| crystal | space group | functional | result |
|---|---|---|---|
| C7H4N2F2 | #2 | r2SCAN+rVV10 | stiffness matrix element C45 -2.3 GPa; stiffness matrix element C46 0.4 GPa; stiffness matrix element C56 -3.5 GPa |
| MgRh2Al3 | Cmcm | r²SCAN | resistivity–mean free path product along the worst axis 17.5 ×10⁻¹⁶ Ω m² |
| GaPdNb | #107 | r²SCAN | imaginary part of the interband dielectric function at 0.5 eV 11; imaginary part of the interband dielectric function at 0.75 eV 23; imaginary part of the interband dielectric function at 1 eV 38; imaginary part of the interband dielectric function at 1.25 eV 36; imaginary part of the interband dielectric function at 1.5 eV 30; imaginary part of the interband dielectric function at 2 eV 22 |
| PdY5S4 | #12 | r²SCAN | yttrium 4d occupation number per atom 2.1; palladium 4d occupation number per atom 9.2; centroid of the occupied Pd 4d PDOS (E_F = 0) -3.66 eV; sulfur 3p occupation number per atom 4.7; centroid of the occupied S 3p PDOS (E_F = 0) -5.29 eV |